Calculated properties

Formula  Symmetry  Case  Functional  Remark  Result
a-GaZnO (Ga:Zn = 5:1)  -  Zn atom (bonded to 4 O at 1.95 to 2.00 Å), defect-free, quenched sample 8  r2SCAN with semicore states  such values missed their lab check; a learned potential made the glass  ⁶⁷Zn quadrupole coupling constant (C_Q) 13.6 MHz
surface reaction N(CH3)3* → CH3N(CH2)CH3* + H* on aluminum-terminated D023-ZrAl3(110)  -  -  rev-vdW-DF2  -  C-H bond length in the transition state (breaking bond) 1.52 Å; abs(ν_imag) at the TS, rigid slab 1328 cm-1; net QTAIM charge on the adsorbate in the transition state -0.78 e; ΔE_ZPE‡ for the forward reaction -0.19 eV
zinc-blende AsGa  F-43m  oxygen–silicon complex (O(As)–Si(Ga)), in its lowest form at each charge  DD-r2SCAN  -  lowest eigenvalue of the elastic dipole tensor in charge state +2, with the Fermi level at the VBM (positive for lattice expansion) -7.9 eV; middle eigenvalue of the elastic dipole tensor, charge state +2, E_F at the valence band maximum (positive for lattice expansion) 2.2 eV; highest elastic dipole principal value for the defect with charge +2, Fermi level at the top of the valence band (expansion positive) 3.0 eV
periclase (MgO)  -  nickel-for-magnesium substitution, charge -1, spin 1/2, about D2h symmetry, nucleus: Mg with 6 O at 2.05 to 2.11 Å, 4.2 Å from the atom with the most spin, mean of 2 alike  DD-PBE0 on HSE06 geometries  the isotropic part lacks core polarization  ²⁵Mg Fermi contact term a_iso -1.49 MHz; axial component b of the ²⁵Mg hyperfine tensor (A_∥ = A_iso + 2b) -0.16 MHz
amorphous oxide with a metal composition of In:Ga:Zn = 2:1:3  -  O atom (bonded to 2 In and 2 Zn; to 1 In and 2 Zn without the defect; 3.24 Å from the defect) at an O vacancy (charge +2; the missing O was bonded to 3 In and 1 Zn; nearest metals In at 2.1 Å, In at 2.4 Å, In at 2.7 Å, Zn at 2.8 Å and Zn at 3.4 Å)  r2SCAN  not checked against measurements; a learned potential made the glass; includes a lasting rearrangement of the glass; without the cell's charged background, about 0.2 eV higher per unit of positive charge; with the core hole its sign may differ  O 1s binding energy shift without final-state effects, relative to the O average in the defect-free film 0.19 eV; ΔE_B(O 1s, initial state) with respect to the same site in the defect-free cell 0.60 eV
4H-CSi  -  cadmium-for-silicon substitution, 4H polytype, charge -1, spin 1/2, on the hexagonal site of Si, about C1 symmetry, nucleus: Cd with 4 C at 2.13 to 2.22 Å, part of the defect, 2.22 Å from the atom with the most spin  DD-PBE0 on HSE06 geometries  -  spin-up minus spin-down electron count in the atom's Voronoi cell 0.078 electrons
m-O2Zr  -  manganese-for-zirconium substitution, charge +1, spin 2, about C1 symmetry, nucleus: O with 1 Mn at 1.83 Å and 2 Zr at 2.13 to 2.20 Å, 1.83 Å from the atom with the most spin  r2SCAN on HSE06 geometries  -  C_Q(¹⁷O) -3.46 MHz; spin-up minus spin-down electron count in the atom's Voronoi cell 0.154 electrons
Rh  Fm-3m  molybdenum impurity atom on the (111) facet, unreconstructed, with the B step (close-packed, with a triangular microfacet), on the vicinal (332) surface with terraces 12.3 Å wide, one Mo per 8.0 Å of step  PBEsol  the same calculation in r2SCAN+rVV10 missed its lab check  step-edge binding energy E_b (most favourable terrace site to most favourable step site, positive for attraction to the step) 0.45 eV; ΔE_step per unit step length (Mo, terrace → step) -56 meV/Å; log10 of the step-to-terrace site occupancy ratio (most stable site of each, dilute Boltzmann estimate at 25 °C) 7.6; log10 of the step-to-terrace site occupancy ratio (most stable site of each, dilute Boltzmann estimate at 200 °C) 4.8; log10 of the step-to-terrace site occupancy ratio (most stable site of each, dilute Boltzmann estimate at 400 °C) 3.3